{"compound": "CuZn2InSe4", "space_group": "I-42m", "method": "r2SCAN+rVV10", "bulk modulus K [GPa]": 66}
{"compound": "Sr4Al6O13", "space_group": "I-43m", "method": "DFT-r2SCAN", "bulk modulus K [GPa]": 93}
{"compound": "YCoSi2", "space_group": "Cmcm", "method": "DFT-r2SCAN", "bulk modulus K [GPa]": 133}
{"compound": "PdCu5Ga2", "space_group": "P-4m2", "method": "DFT-r2SCAN", "bulk modulus K [GPa]": 154}
{"compound": "Pr2C2Te", "space_group": "C2/c", "method": "DFT-r2SCAN", "bulk modulus K [GPa]": 68}
{"compound": "Ni7O8", "space_group": "Fm-3m", "method": "r2SCAN+U+rVV10", "bulk modulus K [GPa]": 196}
{"compound": "TiIn", "space_group": "P4/mmm", "method": "r2SCAN+rVV10", "bulk modulus K [GPa]": 96}
{"compound": "Sc31ZrAg32", "space_group": "Im-3m", "method": "DFT-r2SCAN", "bulk modulus K [GPa]": 89}
{"compound": "Sc4HfN4", "space_group": "R-3m", "method": "r2SCAN+rVV10", "bulk modulus K [GPa]": 168}
{"compound": "ZrPdSi", "space_group": "Pnma", "method": "DFT-PBEsol", "bulk modulus K [GPa]": 178}
{"compound": "SrGa2O4", "space_group": "Pnma", "method": "DFT-r2SCAN", "bulk modulus K [GPa]": 174}
{"compound": "Pt7Sn", "space_group": "Fm-3m", "method": "DFT-r2SCAN", "bulk modulus K [GPa]": 244}
{"compound": "NaDyS2", "space_group": "R-3m", "method": "r2SCAN+rVV10", "bulk modulus K [GPa]": 52}
{"compound": "LiMn2N3", "space_group": "Cmc21", "method": "DFT-r2SCAN", "bulk modulus K [GPa]": 105}
{"compound": "NiSc7Cr8Te8O48", "space_group": "P-1", "method": "r2SCAN+U", "bulk modulus K [GPa]": 175}
{"compound": "TiRh4In3", "space_group": "I4/mmm", "method": "DFT-r2SCAN", "bulk modulus K [GPa]": 181}
{"compound": "La5Pb3", "space_group": "P63/mcm", "method": "DFT-r2SCAN", "bulk modulus K [GPa]": 46}
{"compound": "TiNb3S6", "space_group": "P6322", "method": "DFT-r2SCAN", "bulk modulus K [GPa]": 97}
{"compound": "ordered Mg0.2Hg0.8Te", "space_group": "I-4", "method": "DFT-r2SCAN", "bulk modulus K [GPa]": 39}
{"compound": "LiAg14In", "space_group": "Amm2", "method": "DFT-r2SCAN", "bulk modulus K [GPa]": 94}
{"compound": "LiTa3O8", "space_group": "C2/c", "method": "DFT-r2SCAN", "bulk modulus K [GPa]": 120}
{"compound": "CuMgP2O7", "space_group": "P-1", "method": "r2SCAN+U+rVV10", "bulk modulus K [GPa]": 130}
{"compound": "Nb7Fe6", "space_group": "R-3m", "method": "DFT-r2SCAN", "bulk modulus K [GPa]": 179}
{"compound": "Sc8RuCu2", "space_group": "C2/m", "method": "DFT-r2SCAN", "bulk modulus K [GPa]": 80}